Calculated properties

## amorphous InGaZnO4 of low density (5.24 g/cm³), O atom (neighbours Ga at 1.85 Å (which has 4 O), Zn at 1.96 Å (3 O), Ga at 1.97 Å (5 O); 3.08 Å from the defect) at an O vacancy holding one H (charge 0; as H on metal; the missing O was bonded to 2 In and 2 Zn; nearest metals In at 2.0 Å, Zn at 2.2 Å, Zn at 2.2 Å, In at 2.2 Å and Ga at 2.7 Å)
LAK on r²SCAN geometries results
remark: not checked against measurements; a learned potential made the glass; it may ionize in a larger cell; this form is never the stable one in HSE06
isotropic component of the ¹⁷O hyperfine tensor: -75.2 MHz
principal value of A(¹⁷O) with the smallest magnitude: -64.1 MHz
principal ¹⁷O HFCC (middle in magnitude): -64.3 MHz
¹⁷O hyperfine tensor eigenvalue of greatest magnitude: -97.2 MHz